Q: What does DFT (r2SCAN) give for rhombohedral InAlSb2 in R3m?
A: The lattice constant a is 4.501 Å, the unit-cell edge length c is 22.07 Å, the density ρ is 4.957 g/cm3, the average distance from each atom to its closest neighbor is 2.715 Å, the smallest first-neighbour distance of aluminum is 2.670 Å and the maximum distance from Al to its first-shell neighbors is 2.726 Å.